| Formula | Space group | Method | ΔH$_f$ [eV atom⁻¹] |
|---|---|---|---|
| K$_2$C$_2$O$_5$ | #5 | DFT (r2SCAN) | -1.74 |
| NaAcSe2 | R-3m | r2SCAN+rVV10 | -2.00 |
| PtCu | #221 | DFT (r2SCAN) | -0.12 |
| HfMnPt$_2$ | #139 | DFT (r2SCAN) | -0.94 |
| BaMg(SO$_4$)$_2$ | #164 | DFT (r2SCAN) | -2.28 |
| K$_2$Nb$_3$Tc$_3$Se$_6$ | #174 | DFT (r2SCAN) | -0.94 |
| YCuTe2 | R-3m | DFT (r2SCAN) | -0.88 |
| Li$_3$MgB$_2$C$_2$ | #156 | DFT (r2SCAN) | -0.30 |